Calculated properties

Formula, Symmetry, Case, Theory, Theoretical bandgap energy [eV]
ZnSn2O5, C2/c, on the lattice of ZnGe2O5, evGW0@PBEsol, 3.78
TiRh2Al, "Fm-3m, #225", constrained to the TiCo2Al lattice, rVV10, 0.00
Nd2MnIr4As3, "P-4m2, #115", -, DFT (r2SCAN), 0.00
C2H6IAs, "Pbca, #61", constrained to the C2H6ISb lattice, r²SCAN+D3(BJ)-ATM, 3.18
Au6InSb, "Pmm2, #25", -3% uniaxial strain parallel to [100], hybrid DFT (HSE06), 0.00
Rb3TaTe4, "I-43m, #217", +2.4% (001) biaxial strain, hybrid DFT (HSE06), 2.10
GaSbO4 (gallium antimonate), "C2/m, #12", -, GW (G0W0 from r²SCAN), 3.75
SrCa3Pt2Pd, R-3m, R-3m order with 50% unlike pairs, HISS, 0.00